compound  space group  case  theory  nearest-neighbor distance of S at the dislocation core [Å]  q_Löwdin(S) at the dislocation core [e]  distance from the dislocation core center to the most stable site [Å]  ΔV/V (Voronoi) of its most favorable site in the clean core [%]
Pd  Fm-3m  interstitial S at the 1/2⟨110⟩ edge dislocation, Burgers vector 1/2⟨110⟩, line along ⟨112⟩, glide plane (111), one defect per 9.5 Å of line  PBEsol  2.19  0.12  1.2  4.1